Calculated properties

rev-vdW-DF2 gives Ru(MeCp)2 adsorbed on Ru(0001) precovered with 7.5 NH per nm² (periodic surface cell of 1.59 square nanometres) (remark: the layer has a lower arrangement that the search missed) a longest Ru-C bond length within the adsorbate of 2.21 Å and a longest C-C bond length within the adsorbate of 1.50 Å.